compound	system	theory	remark	result
perovskite compound LaInO$_3$	Pnma, stress-free, axes a$_{pc}$ ≤ b$_{pc}$ ≤ c$_{pc}$	r²SCAN+rVV10	this method missed its lab check	soft-mode frequency along a 111 cm-1; soft-mode frequency along b 141 cm-1; soft-mode frequency along c 141 cm-1; soft-mode share of the ionic permittivity along a 0.26; soft-mode share of the ionic permittivity along b 0.21; soft-mode share of the ionic permittivity along c 0.21
amorphous SiO$_2$ with 4.1 OH per 100 Å² of surface	reaction O-[C5H13O2Si]* + HfCl4 → O-HfCl3* + [C5H13O2Si]Cl at a full inhibitor layer of trimethoxy(propyl)silane (bound by Si(nPr)(OMe)3 + H* → SiC5H13O2* + CH4O; 2.8 per nm²), less one molecule per cell,, lateral cell area 1.45 nm², under 10 Pa of gas	transition-state theory on rev-vdW-DF2//r²SCAN+rVV10	not checked against measurements; an unconfirmed saddle; one patch of a glass that a learned potential made; the slab has a lower form; with estimated vibrations	log10 of the rate constant of the reaction from the adsorbed state in s⁻¹ (250 °C) -7.4
clean Ru(0001)	reaction [C4H7O]* + Ru(PhEt)(Et-chd) → [C4H7O]Ru(PhEt)* + Et-chd (Ru(PhEt)(Et-chd) = (1-ethyl-1,4-cyclohexadiene)(ethylbenzene)ruthenium) at a full inhibitor layer of butanal (bound by butanal → C4H7O* + ½ H2; 3.8 per nm²), lateral cell area 1.57 nm², under 10 Pa of gas	transition-state theory on rev-vdW-DF2//r²SCAN+rVV10	not checked against measurements; from a constrained structure, not a true saddle; with estimated vibrations	Arrhenius activation energy of the reaction from the adsorbed state (250 °C) 2.25 eV; log10 of the rate constant of the reaction from the adsorbed state in s⁻¹ (250 °C) -6.6; log10 of the reaction probability per collision (250 °C) -19.3
the gas-phase dissociative ionization e⁻ + AsH2(OMe) → AsH(OMe) + H⁺ + 2 e⁻	-	r²SCAN-D4//ωB97X-D3(BJ)	not checked against measurements	thermochemical threshold energy at 0 K 16.48 eV